Au4 Ti1 (No. 87), temperature: 1000 / PET-OMat / thermal expansion anisotropy (α_max − α_min along the cell axes) from 300 K to 1000 K in MD with a universal potential: 8.3 ppm/°C